Computed values

With r²SCAN+rVV10, we obtain for a-Sb<sub>0.52</sub>Te<sub>0.14</sub>Se<sub>0.21</sub>S<sub>0.13</sub> (remark: a learned potential made the glass) a harmonic vibrational heat capacity per unit mass at 100 K of 0.189 J/(g K), a harmonic vibrational heat capacity per unit mass at 150 K of 0.215 J/(g K), a harmonic vibrational heat capacity per unit mass at 200 K of 0.227 J/(g K), a harmonic vibrational heat capacity per unit mass at 250 K of 0.233 J/(g K), a harmonic vibrational heat capacity per unit mass at room temperature of 0.236 J/(g K) and a harmonic vibrational heat capacity per unit mass at 400 K of 0.240 J/(g K).
With r²SCAN, we obtain for amorphous Fe48B30Co22 (remark: a learned potential made the glass) a harmonic vibrational heat capacity per unit mass at 100 K of 0.225 J/(g K), a harmonic vibrational heat capacity per unit mass at 150 K of 0.331 J/(g K), a harmonic vibrational heat capacity per unit mass at 200 K of 0.401 J/(g K), a harmonic vibrational heat capacity per unit mass at 250 K of 0.447 J/(g K), a harmonic vibrational heat capacity per unit mass at room temperature of 0.478 J/(g K) and a harmonic vibrational heat capacity per unit mass at 400 K of 0.516 J/(g K).
With r²SCAN+rVV10, we obtain for non-crystalline 72.6HfO$_{2}$-27.4Ta$_{2}$O$_{5}$ (mol%) (remark: a learned potential made the glass) a harmonic vibrational heat capacity per unit mass at 500 K of 0.330 J/(g K) and a harmonic vibrational heat capacity per unit mass at 600 K of 0.342 J/(g K).
With r²SCAN+rVV10, we obtain for a-In<sub>0.56</sub>Sn<sub>0.24</sub>Zn<sub>0.2</sub>O<sub>x</sub> (remark: a learned potential made the glass) a harmonic vibrational heat capacity per unit mass at 100 K of 0.172 J/(g K), a harmonic vibrational heat capacity per unit mass at 150 K of 0.249 J/(g K), a harmonic vibrational heat capacity per unit mass at 200 K of 0.307 J/(g K), a harmonic vibrational heat capacity per unit mass at 250 K of 0.350 J/(g K), a harmonic vibrational heat capacity per unit mass at room temperature of 0.380 J/(g K) and a harmonic vibrational heat capacity per unit mass at 400 K of 0.418 J/(g K).
With r²SCAN+rVV10, we obtain for a-Si<sub>0.46</sub>Mg<sub>0.22</sub>Al<sub>0.17</sub>Zr<sub>0.15</sub>O<sub>1.7</sub> (remark: a learned potential made the glass) a harmonic vibrational heat capacity per unit mass at 500 K of 0.871 J/(g K) and a harmonic vibrational heat capacity per unit mass at 600 K of 0.918 J/(g K).
Calculations on a-Ge<sub>0.25</sub>Se<sub>0.08</sub>S<sub>0.67</sub> with r²SCAN+rVV10 (remark: a learned potential made the glass) yield a harmonic vibrational heat capacity per unit mass at 500 K of 0.517 J/(g K) and a harmonic vibrational heat capacity per unit mass at 600 K of 0.525 J/(g K).
With r²SCAN+rVV10, we obtain for a-Nb<sub>0.87</sub>Si<sub>0.13</sub>O<sub>2.43</sub> (remark: a learned potential made the glass; the cells have voids) a harmonic vibrational heat capacity per unit mass at 500 K of 0.602 J/(g K) and a harmonic vibrational heat capacity per unit mass at 600 K of 0.626 J/(g K).
With r²SCAN+rVV10, we obtain for a-C<sub>7</sub>H<sub>3</sub> (ρ = 1.951 g/cm³) (remark: a learned potential made the glass) a harmonic vibrational heat capacity per unit mass at 100 K of 0.195 J/(g K), a harmonic vibrational heat capacity per unit mass at 150 K of 0.364 J/(g K), a harmonic vibrational heat capacity per unit mass at 200 K of 0.546 J/(g K), a harmonic vibrational heat capacity per unit mass at 250 K of 0.731 J/(g K), a harmonic vibrational heat capacity per unit mass at room temperature of 0.914 J/(g K) and a harmonic vibrational heat capacity per unit mass at 400 K of 1.25 J/(g K).
With r²SCAN+rVV10, we obtain for amorphous hafnium lutetium silicon oxynitride (Lu/(Hf+Lu+Si) = 0.39, Si/(Hf+Lu+Si) = 0.11, N/(N+O) = 0.13) (remark: a learned potential made the glass) a harmonic vibrational heat capacity per unit mass at 500 K of 0.319 J/(g K) and a harmonic vibrational heat capacity per unit mass at 600 K of 0.330 J/(g K).
Calculations on amorphous aluminum hafnium zirconium yttrium oxynitride (Hf/(Al+Hf+Zr+Y) = 0.15, Zr/(Al+Hf+Zr+Y) = 0.15, Y/(Al+Hf+Zr+Y) = 0.07, N/(N+O) = 0.4) with r²SCAN+rVV10 (remark: a learned potential made the glass) yield a harmonic vibrational heat capacity per unit mass at 100 K of 0.163 J/(g K), a harmonic vibrational heat capacity per unit mass at 150 K of 0.266 J/(g K), a harmonic vibrational heat capacity per unit mass at 200 K of 0.354 J/(g K), a harmonic vibrational heat capacity per unit mass at 250 K of 0.424 J/(g K), a harmonic vibrational heat capacity per unit mass at room temperature of 0.479 J/(g K) and a harmonic vibrational heat capacity per unit mass at 400 K of 0.553 J/(g K).
Calculations on a-B<sub>0.51</sub>Ti<sub>0.25</sub>Al<sub>0.24</sub>O<sub>1.63</sub> with r²SCAN+rVV10 (remark: a learned potential made the glass) yield a harmonic vibrational heat capacity per unit mass at 500 K of 1.02 J/(g K) and a harmonic vibrational heat capacity per unit mass at 600 K of 1.09 J/(g K).
Calculations on amorphous silicon aluminum oxynitride (Al/(Si+Al) = 0.45, N/(N+O) = 0.31) with r²SCAN+rVV10 (remark: a learned potential made the glass) yield a harmonic vibrational heat capacity per unit mass at 500 K of 0.985 J/(g K) and a harmonic vibrational heat capacity per unit mass at 600 K of 1.05 J/(g K).